Simulation summary

CuAu2AsO4 (P1), temperature: 300
functional: PET-OMAD, anharmonic (SCPH), on a structure that the potential relaxed and DFT didn't
lowest static frequency in the superlattice at 300 K by SCPH in a learned potential: 10 cm⁻¹
static frequency of the softest mode that doubles the cell at 300 K by SCPH in a learned potential: 10 cm⁻¹
static frequency of the lowest optical mode at Γ, if it's polar, at 300 K by SCPH in a learned potential: 46 cm⁻¹
anharmonicity σ, with zero-point motion, at 300 K by SCPH in a learned potential: 0.287
vibrational free energy at 300 K by SCPH in a learned potential: 1.2 meV per atom
temperature from which it is stable by SCPH in a learned potential: 0.0 K